DFT results

| Crystal | Symmetry | Theory | Remark | Energy relative to the I-42d ordering [meV per atom] |
|---|---|---|---|---|
| AgGaTe2 | Aem2 | PBE+D3(BJ) | - | 31.29 |
| ZnSiP2 | Pmm2 | PET-MAD-S 1.6 (machine-learned potential) | - | 41.06 |
| AgGaS2 | Pmn2_1 | r2SCAN+rVV10 | doubtful: it includes the strain energy of another functional's geometry | 109.8 |
| CuGaS2 | Pmm2 | LAK | doubtful: it includes the strain energy of another functional's geometry | 11.77 |
| AgInS2 | Aem2 | r2SCAN | - | 43.72 |
| ordered Mg0.5Cd0.5Se | Pmn2_1 | PBE+D3 | doubtful: it includes the strain energy of another functional's geometry | 0.055 |
| CuInSe2 | Pmm2 | PBE | - | 1.895 |
| CdGeAs2 | Aem2 | PBE | - | 28.54 |